Formula & Case & Method & Remark & Result \\
\hline
clean (100) surface of TiC & HfCl4 adsorbed on a full inhibitor layer of butanethiol (bound by BuSH → C4H9S* + H*; 2.5 per nm²), A = 1.21 nm² per cell & transition-state theory on r2SCAN+rVV10 & not checked against measurements; with estimated vibrations & E$_{a}$(molecular desorption, 250 °C) in the Arrhenius rate law 2.50 eV; log10 A (s⁻¹), molecular desorption, 250 °C 17.7; log10 of the molecular desorption rate constant in s⁻¹ at 150 °C -12.0; log10 of the molecular desorption rate constant in s⁻¹ at 250 °C -6.3; log10 of the molecular desorption rate constant in s⁻¹ at 350 °C -2.5 \\
amorphous Si3N4 with 4.3 NH2 and 4.3 NH per nm² & bis(ethylcyclopentadienyl)ruthenium adsorbed on a full inhibitor layer of hexafluoroacetylacetone (enol) (bound by Hhfac + NH2* → C5HO2F6* + NH3; 1.7 per nm²), less one molecule per cell,, 1.16 nm² cell & transition-state theory on optB88-vdW//r2SCAN+rVV10 & not checked against measurements; one patch of a glass that a learned potential made; the slab has a lower form; with estimated vibrations & E$_{a}$(molecular desorption, 250 °C) in the Arrhenius rate law 1.38 eV; log10 of the molecular desorption rate constant in s⁻¹ at 150 °C 1.8; log10 of the molecular desorption rate constant in s⁻¹ at 250 °C 5.0; log10 of the molecular desorption rate constant in s⁻¹ at 350 °C 7.1 \\
methylated amorphous SiO$_{2}$ with 2.8 Si-CH$_{3}$/nm² and 1.4 OH/nm² (model of SiOCH) & octylphosphonic acid adsorbed, A = 2.90 nm² per cell & transition-state theory on r2SCAN+rVV10 & not checked against measurements; one patch of a glass that a learned potential made; the slab may have a lower form & E$_{a}$(molecular desorption, 250 °C) in the Arrhenius rate law 1.39 eV; log10 A (s⁻¹), molecular desorption, 250 °C 20.8; log10 of the molecular desorption rate constant in s⁻¹ at 150 °C 4.2; log10 of the molecular desorption rate constant in s⁻¹ at 250 °C 7.4; log10 of the molecular desorption rate constant in s⁻¹ at 350 °C 9.6; log10 of the molecular desorption rate constant in s⁻¹ at 450 °C 11.1 \\
clean tungsten (110) surface & tricarbonyl(trimethylenemethane)ruthenium adsorbed on a full inhibitor layer of trimethoxy(propyl)silane (bound by Si(nPr)(OMe)3 → SiC5H13O2* + CH2O* + ½ H2; 2.0 per nm²), A = 1.48 nm² per cell & transition-state theory on r2SCAN+rVV10 & not checked against measurements; with estimated vibrations & E$_{a}$(molecular desorption, 250 °C) in the Arrhenius rate law 0.57 eV; log10 A (s⁻¹), molecular desorption, 250 °C 17.6; log10 of the molecular desorption rate constant in s⁻¹ at 150 °C 10.7; log10 of the molecular desorption rate constant in s⁻¹ at 250 °C 12.1; log10 of the molecular desorption rate constant in s⁻¹ at 350 °C 12.9 \\
OH-terminated amorphous HfO$_{2}$ (6.7 OH nm⁻²) & tetrakis(dimethylamido)hafnium adsorbed on a full inhibitor layer of iodoethane (bound by EtI → C2H5* + I*; 1.7 per nm²), less one molecule per cell,, A = 1.19 nm² per cell & transition-state theory on r2SCAN+rVV10 & not checked against measurements; one patch of a glass that a learned potential made; with estimated vibrations & E$_{a}$(molecular desorption, 250 °C) in the Arrhenius rate law 1.49 eV; log10 A (s⁻¹), molecular desorption, 250 °C 22.8; log10 of the molecular desorption rate constant in s⁻¹ at 150 °C 5.0; log10 of the molecular desorption rate constant in s⁻¹ at 250 °C 8.4; log10 of the molecular desorption rate constant in s⁻¹ at 350 °C 10.7 \\
clean ruthenium (0001) surface & H2 adsorbed on a full inhibitor layer of aniline (bound by aniline → C6H6N* + ½ H2; 1.9 per nm²), A = 1.57 nm² per cell & transition-state theory on r2SCAN+rVV10 & this method missed its lab check on layers' densities and losses & E$_{a}$(molecular desorption, 250 °C) in the Arrhenius rate law 0.49 eV; log10 A (s⁻¹), molecular desorption, 250 °C 15.1; log10 of the molecular desorption rate constant in s⁻¹ at 150 °C 9.3; log10 of the molecular desorption rate constant in s⁻¹ at 250 °C 10.4; log10 of the molecular desorption rate constant in s⁻¹ at 350 °C 11.1; log10 of the molecular desorption rate constant in s⁻¹ at 450 °C 11.7 \\
OH-terminated amorphous Al$_{2}$O$_{3}$ (7.2 OH nm⁻²) & benzaldehyde adsorbed, A = 1.11 nm² per cell & transition-state theory on rev-vdW-DF2//r2SCAN+rVV10 & not checked against measurements; one patch of a glass that a learned potential made; the slab has a lower form & E$_{a}$(molecular desorption, 250 °C) in the Arrhenius rate law 0.96 eV; log10 of the molecular desorption rate constant in s⁻¹ at 150 °C 6.4; log10 of the molecular desorption rate constant in s⁻¹ at 250 °C 8.6; log10 of the molecular desorption rate constant in s⁻¹ at 350 °C 10.1; log10 of the molecular desorption rate constant in s⁻¹ at 450 °C 11.1 \\
OH-terminated amorphous Ta$_{2}$O$_{5}$ (4.7 OH nm⁻²) & MoO2Cl2 adsorbed on a full inhibitor layer of butylphosphonic acid (bound by BuPO3H2 + OH* → PC4H10O3* + H2O; 4.7 per nm²), less one molecule per cell,, A = 1.27 nm² per cell & transition-state theory on rev-vdW-DF2//r2SCAN+rVV10 & not checked against measurements; one patch of a glass that a learned potential made; the reference layer relaxed to a lower form; the slab has a lower form; with estimated vibrations & E$_{a}$(molecular desorption, 400 °C) in the Arrhenius rate law 0.98 eV; log10 of the molecular desorption rate constant in s⁻¹ at 250 °C 8.4; log10 of the molecular desorption rate constant in s⁻¹ at 400 °C 10.5; log10 of the molecular desorption rate constant in s⁻¹ at 550 °C 11.9 \\
clean (100) surface of TiN & WF6 adsorbed on a full inhibitor layer of aniline (bound by aniline → C6H6N* + ½ H2; 4.5 per nm²), A = 1.78 nm² per cell & transition-state theory on r2SCAN+rVV10 & not checked against measurements; with estimated vibrations & E$_{a}$(molecular desorption, 400 °C) in the Arrhenius rate law 0.43 eV; log10 A (s⁻¹), molecular desorption, 400 °C 15.5; log10 of the molecular desorption rate constant in s⁻¹ at 250 °C 11.3; log10 of the molecular desorption rate constant in s⁻¹ at 400 °C 12.3; log10 of the molecular desorption rate constant in s⁻¹ at 550 °C 12.9 \\
clean molybdenum (110) surface & tetrakis(dimethylamido)hafnium adsorbed on a full inhibitor layer of aniline (bound by aniline → C6H6N* + ½ H2; 2.6 per nm²), less one molecule per cell,, A = 1.54 nm² per cell & transition-state theory on rev-vdW-DF2//r2SCAN+rVV10 & not checked against measurements; with estimated vibrations & E$_{a}$(molecular desorption, 250 °C) in the Arrhenius rate law 0.76 eV; log10 of the molecular desorption rate constant in s⁻¹ at 150 °C 10.1; log10 of the molecular desorption rate constant in s⁻¹ at 250 °C 11.8; log10 of the molecular desorption rate constant in s⁻¹ at 350 °C 13.0 \\
clean C54-TiSi$_{2}$(001) & tricarbonyl(trimethylenemethane)ruthenium adsorbed on a full inhibitor layer of butanethiol (bound by BuSH → C4H9S* + H*; 5.1 per nm²), less one molecule per cell,, A = 1.57 nm² per cell & transition-state theory on r2SCAN+rVV10 & not checked against measurements; the slab has a lower form; with estimated vibrations & E$_{a}$(molecular desorption, 250 °C) in the Arrhenius rate law 0.48 eV; log10 A (s⁻¹), molecular desorption, 250 °C 17.6; log10 of the molecular desorption rate constant in s⁻¹ at 150 °C 11.8; log10 of the molecular desorption rate constant in s⁻¹ at 250 °C 12.9 \\
clean copper (111) surface & RuO4 adsorbed on a full inhibitor layer of hexafluoroacetylacetone (enol) (bound by Hhfac → C5HO2F6* + ½ H2; 2.7 per nm²), A = 1.48 nm² per cell & transition-state theory on rev-vdW-DF2//r2SCAN+rVV10 & not checked against measurements; the inhibitors move aside, over an unknown barrier; with estimated vibrations & E$_{a}$(molecular desorption, 250 °C) in the Arrhenius rate law 2.45 eV; log10 of the molecular desorption rate constant in s⁻¹ at 150 °C -12.2; log10 of the molecular desorption rate constant in s⁻¹ at 250 °C -6.6; log10 of the molecular desorption rate constant in s⁻¹ at 350 °C -2.8 \\
clean rhodium (111) surface & butanethiol adsorbed, A = 0.99 nm² per cell & transition-state theory on rev-vdW-DF2//r2SCAN+rVV10 & this method missed its lab check on desorption; its electronic state is in doubt; r2SCAN+rVV10's magnetism here may be an artefact & E$_{a}$(molecular desorption, 250 °C) in the Arrhenius rate law 1.58 eV; log10 of the molecular desorption rate constant in s⁻¹ at 150 °C -0.8; log10 of the molecular desorption rate constant in s⁻¹ at 250 °C 2.8; log10 of the molecular desorption rate constant in s⁻¹ at 350 °C 5.2; log10 of the molecular desorption rate constant in s⁻¹ at 450 °C 7.0 \\